[r²SCAN+rVV10 on rescaled rev-vdW-DF2 geometries] Ga-substituted tetragonal MoSi₂(112) (Si-terminated, one Si → Ga, site depth 2.5 Å) (remark: the same calculation in rev-vdW-DF2 missed its lab check on pure metals): substitution energy (Ga taken from gaseous GaH3 minus 3/2 H2, Si returned to solid Si) = -0.92 eV, segregation energy (from the like site 4.4 Å deep, negative if this site is favored) = 0.06 eV
[DFT-HSE06] hydrogen interstitial defect in amorphous In-Ga-Zn oxide of metal composition In:Ga:Zn = 4:2:3 (remark: a learned potential made the glass; not checked against measurements; leaves out levels buried in the valence band; some of its traps are shallow in r2SCAN, and may ionise in a larger cell): standard deviation over sites of the filled Kohn-Sham defect level (charge -1, as a hydroxyl beside two trapped electrons) = 0.44 eV
[binary-encounter-Bethe (BEB) theory on Hartree-Fock orbitals with an ωB97M-V threshold] gaseous MoCl2(NMe2), name: dichloro(dimethylamido)molybdenum (remark: not checked against measurements; Hartree-Fock's electronic state may differ from DFT's): peak total electron-impact ionization cross section = 17.9 Å², electron energy at the peak of the ionization cross section = 74 eV
[PBEsol + non-self-consistent spin-orbit coupling on rescaled r²SCAN geometries] PtSi [Pnma], free-standing 0.45 nm diameter [100] nanowire, 6 atoms per repeat, as Pt3Si3, 300 K, current along the wire (remark: not checked against measurements; partly reconstructed from the ideal cut): ballistic conductance (Fermi level shifted by -0.2 eV) = 0.515 G₀, ballistic conductance (Fermi level shifted by -0.1 eV) = 0.0217 G₀, ballistic conductance (Fermi level shifted by +0.1 eV) = 0.0159 G₀, ballistic conductance (Fermi level shifted by +0.2 eV) = 0.502 G₀
[PBEsol + Boltzmann transport with a constant mean free path] tetragonal Zr₂Ir [I4/mcm], relaxed using the r2SCAN functional (remark: not checked against measurements; the lattice has imaginary phonons at 295 K in one or more functionals): transverse orbital magnetoresistance Δρ/ρ (averaged over three axes, with field times mean free path at 100 T nm) = 2.0 %, transverse orbital magnetoresistance Δρ/ρ (averaged over three axes, with field times mean free path at 1000 T nm) = 51 %, longitudinal orbital magnetoresistance Δρ/ρ (averaged over three axes, with field times mean free path at 100 T nm) = 0.96 %, longitudinal orbital magnetoresistance Δρ/ρ (averaged over three axes, with field times mean free path at 1000 T nm) = 17 %
[PBE0-D3(BJ)/SMD//B3LYP-D4 with no outer waters] 2H⁺/2e⁻ reduction of [PtCl₃(OH)₂(H₂O)]⁻ to [PtCl₃(H₂O)]⁻ and 2 H₂O in water (remark: the same calculation in ωB97M-V/SMD missed its lab check; the method's mean absolute error on like measurements is 0.38 V; a species may have a lower form): standard reduction potential vs SHE = 1.21 V
[RPBE//r²SCAN+rVV10] Si₀.₅Ge₀.₅(100)-(2×1) with one F per dimer atom, etch step (*Ge)2SiF2 + H(g) → (*Ge)SiHF2 + *Ge• (H• breaking the Si-Ge back bond, from the Si side; once the site has reacted with 1 F2), initial Si site coordination: 2 F at 1.58/1.59 Å + 2 Ge at 2.37/2.37 Å, A_cell = 1.22 nm² (remark: not checked against measurements; its electronic state is in doubt; one random arrangement of the alloy): reaction energy (from the separated reactants to the product) = -1.55 eV, reaction energy (from the separated reactants to the product, at the best site found) = -1.61 eV
[DFT-r2SCAN] an O vacancy with added 2 H near the interface of amorphous HfO2 on amorphous InGaZn4O7, 0.9 Å into the amorphous InGaZn4O7 from interface 2 (remark: one site in one model; one charge is only metastable; a nearby site is lower; a lower state of another sort isn't counted; includes a wider rearrangement of the stack; the same calculation in HSE06 missed its lab check): transition level above valence band of amorphous InGaZn4O7 (+2/+1) = 4.36 eV
[RPBE ΔSCF on r²SCAN+rVV10 geometries] bare Cu(111), surface Cu atom (bonded to 9 Cu, and to N of the adsorbate; 0.2 Å above the adsorbate-free surface's top heavy atom) beside intact adsorbed NMe3, coverage 1.14 per nm² (remark: its lab check passed, but had no case like this): core-level Cu 2p3/2 binding energy (from the Fermi level, calibrated to one measured line) = 932.43 eV, core-level Cu 2p3/2 binding-energy shift (relative to the substrate's own line) = -0.38 eV
[r²SCAN-D4//ωB97X-D3(BJ)] gas-phase dissociation AsH2Et → AsHEt + H (remark: not checked against measurements): bond dissociation energy at 0 K = 3.03 eV
[r²SCAN + T-matrix and Boltzmann transport] monoclinic HfO₂, N_O center, three-coordinate oxygen site, charge state -1, defect density 1 × 10^20 cm^-3, without electron-phonon scattering, orientationally averaged (remark: this method missed its lab check on dopants that give free carriers; the defect's scattering is probably a little low; the host's anharmonic force constants fit less well than usual): lattice thermal conductivity at 200 K = 20.7 W/(m K), lattice thermal conductivity at 400 K = 9.31 W/(m K), lattice thermal conductivity at 600 K = 6.23 W/(m K)
[ωB97M-V//ωB97X-D3(BJ)] reaction GeFI₂(g) + e⁻ → GeFI(g) + I⁻(g) (remark: not checked against measurements): thermochemical threshold energy at 0 K = -2.21 eV
[r²SCAN-D4//ωB97X-D3(BJ)] the gas-phase dissociative ionization e⁻ + PGMEA → CH3OCH2CH(O)CH3 + CH3CO⁺ + 2 e⁻, parent molecule: 1-methoxy-2-propyl acetate: thermochemical threshold energy at 0 K = 11.09 eV
[HSE06 on r²SCAN geometries] cubic CdSe [F4̄3m], shear displacement of 1/6[112̄] across the (111) slip plane, glide-set plane neighbouring an intrinsic fault, as for twin growth (remark: not checked against measurements): unstable stacking fault energy (relaxed only along the normal, relative to the perfect crystal) = 559 mJ/m², fault energy after the whole slip (relaxed only along the normal, relative to the perfect crystal) = 1.6 mJ/m²
[HSE06 ΔSCF on r²SCAN+rVV10 geometries] a-Al₂O₃ (7.2 F/nm²), Al atom (bonded to 2 C, and to F of the surface) of intact adsorbed AlEt3, adsorbed at an areal density of 0.90/nm² (remark: its lab check passed, but had no case like this; one small patch, and a learned potential made the glass; the surface is metastable, as it has a lower form; partly dissociated, with a bond stretched by over 18%; a bond of the surface opens): core-level Al 2p3/2 binding-energy shift (relative to the substrate's own line) = -0.79 eV
[PBE0-D3(BJ)//ωB97X-D3(BJ)] dissociative electron attachment to gas-phase Ga(NCO)₂ producing Ga(NCO)⁻ and NCO (remark: not checked against measurements): thermochemical threshold energy at 0 K = 1.71 eV